Simulation summary

Formula & Symmetry & System & Theory & Result \\
\hline
Hg$_2$CuBSe$_3$S & P1 & - & r2SCAN & density 7.134 g/cm³; mean distance to the nearest neighbour 2.199 Å; mean distance from S to its nearest neighbour 1.904 Å; mean distance from Se to its nearest neighbour 2.095 Å \\
ZnPdLa$_3$ & - & slab cut parallel to the (110) plane, about 10 Å thick (on the ordered crystal's own axes) & vdW-DF-C09 & density of states within about 0.2 eV of the Fermi level 1.007 states/eV per atom \\